DFT results

HSE06 predicts that the (11-20) facet of hexagonal ScZrSnC (space group P63mc) (8.3 Å thick layer) has a density of states within about 0.2 eV of the Fermi level of 0.406 states/eV per atom.
PBEsol gives the (100) facet of tetragonal MgPt2Al (space group I4/mmm) (4.1 Å thick layer) a work function of 4.17 eV.
LDA gives HfTeSCl2 (space group Cm) a mean electron mass of 0.46 electron masses.
rVV10 predicts that monoclinic W3ReSe7Te (space group Pm) has a density of states within about 0.4 eV of the Fermi level of 0.231 states/eV per atom.
PBEsol gives the (0001) facet of hexagonal cadmium(II) oxide (space group P63/mmc) (7.1 Å thick layer) an electron affinity of 4.94 eV.
mBEEF gives the (010) surface of wolframite-type ScNbO4 (space group P2/c) (17.0 Å film) an electron affinity of 3.38 eV.
MACE-MPA-0 (machine-learned potential) predicts that hexagonal HfCrP (space group P-62m) has a shear modulus (Hill average) of 91.15 GPa, a Young's modulus (Hill average) of 236.4 GPa, an elastic constant C11 of 294.7 GPa, an elastic constant C12 of 135.4 GPa, an elastic constant C13 of 151.9 GPa and an elastic constant C33 of 279.2 GPa.
HSE06 predicts that the (11-20) facet of rhombohedral CuGeAsS (space group R3m) (3.8 Å thick layer) has an ionization potential of 5.77 eV.
HSE06 gives a slab cut parallel to the (101) plane of WSi (~11 Å thick) a theoretical band gap of 0.00 eV.
mBEEF gives tetragonal Zr3RuZn2 (space group P4/mmm) a volume of 17.9 Å³ per atom.
r²SCAN+D4 predicts that the (100) facet of tetragonal CaMgGa3 (space group I-4m2) (8.5 Å thick layer) has a work function of 3.75 eV.
r2SCAN gives the (0001) surface of CoNi2Cu2 (space group P-3m1) (10.2 Å film) a mean distance to the nearest neighbour of 2.464 Å, a distance between the film's outermost nuclei of 8.099 Å and a shortest distance between two atoms of 2.454 Å.
HSE06 predicts that tetragonal Ca2Ga2Al5 (space group P4/mmm) has a density of states within about 0.4 eV of the Fermi level of 0.277 states/eV per atom.
PBEsol predicts that the (11-20) facet of rhombohedral LiReO3 (space group R3c) (7.6 Å thick layer) has a work function of 4.47 eV.
r2SCAN predicts that orthorhombic Y3TaO7 (space group Cmcm) has a lattice constant a of 7.405 Å, a lattice constant b of 10.49 Å and a lattice constant c of 7.466 Å.
r²SCAN+D3(BJ) gives the (11-20) surface of CsNaPH (space group P3m1) (5.1 Å film) a surface energy of 0.37 J/m².
HSE06 gives Ir_Fe (3-fold site) in rhombohedral Fe2SnBiO6 (space group R3) (site fraction 1/8) (remark: not the ground state) a net spin moment of the cell of 31 μB and a largest spin moment on one atom of 4.082 μB.
As measured, MnTe (NiAs type, P63/mmc) has an ordered moment of 5 μB (for Mn). TASK gives MnTe (space group I-4m2) a largest spin moment on one atom of 4.455 μB.
r2SCAN gives the (101) facet of tetragonal Co2TlSe2 (space group I4/mmm) (3.6 Å thick layer) (remark: doubtful) a surface energy of 0.54 J/m².
HSE06 gives Ge substituting for Bi (site 1 of 2) in Sr2Bi2O5 (space group Pnma) (1 in 8) a lattice constant a of 14.47 Å, a lattice constant b of 6.147 Å, a lattice constant c of 7.657 Å, a mean distance from the doped site to its 3 nearest neighbours of 1.775 Å and a change in volume per atom of -1.252 %.
r²SCAN+rVV10+SOC predicts that monoclinic ZrTa2C3 (space group C2/c) has a density of states within about 0.4 eV of the Fermi level of 0.273 states/eV per atom.
PBEsol predicts that neutral H_i in monoclinic Mn6N (space group C2/m) (28 atoms per supercell) has a density of states within about 0.4 eV of the Fermi level of 1.105 states/eV per atom.
PET-MAD-S 1.6 (machine-learned potential) gives PbCd2ZnSe4 (space group Cm) an energy of formation of -0.68 eV per atom.
GFN1-xTB (tight binding) predicts that Te_Se (site 1 of 3) in monoclinic MgZr4Se8 (space group C2/m) (site fraction 1/16) (remark: doubtful: it relaxed to a cell whose proportions differ from the given one's by over 8%) has a density of states within about 0.4 eV of the Fermi level of 1.931 states/eV per atom.
AM05 predicts that neutral V_Si (site 2 of 9) in rhombohedral WCo4NiSi9 (space group R3m) (45 atoms per supercell) has a density of states within about 0.4 eV of the Fermi level of 0.357 states/eV per atom.
MACE-MPA-0 (machine-learned potential) gives triclinic Li2CdSiSeS2Te (space group P1) a volume of 24.2 Å³ per atom.
LDA predicts that Re substituting for Sn in CaSnO3 (space group R-3) (1 in 8) has a net spin moment of the cell of 3.003 μB and a largest spin moment on one atom of 2.216 μB.
vdW-DF-C09 predicts that the (10-10) facet of trigonal LaScPt2Ge2 (space group P-3m1) (11.3 Å thick layer) (remark: doubtful: it includes the strain energy of another functional's geometry) has a surface energy of 2.00 J/m².
HSE12 gives the (10-10) facet of hexagonal Ca3Pd2Ga3Ge (space group P-62m) (6.3 Å thick layer) (remark: doubtful: it includes the strain energy of another functional's geometry) a surface energy of 0.91 J/m².
HSE06 gives neutral V_Cu in monoclinic Ni2CuAl3 (space group P21/m) (24 atoms per supercell) a density of states within about 0.4 eV of the Fermi level of 0.230 states/eV per atom.
HISS predicts that tetragonal Ta4NbW11 (space group P-4m2) has a density of states within about 0.4 eV of the Fermi level of 0.422 states/eV per atom.
r2SCAN gives neutral Fe_V in tetragonal VFe6Ir (space group P4/mmm) (32 atoms per supercell) (remark: doubtful) a density of states within about 0.4 eV of the Fermi level of 0.475 states/eV per atom, a spin polarisation near the Fermi level of -12.74 %, a net spin moment of the cell of 63.57 μB and a largest spin moment on one atom of 2.868 μB.